Simulation summary

According to DD-r2SCANH, CsRbH4N2 (Pm) (+3% biaxial strain in the (001) plane) has a calculated band gap of 5.21 eV.